## CdZn3In2Al2As4S4 (P1)
G0W0 with spin-orbit coupling results
calculated band gap: 1.93 eV

## tetragonal InY2Ca4O4 (I4/mmm)
r²SCAN results
surface energy of the lowest termination of the easiest face: 0.79 J/m²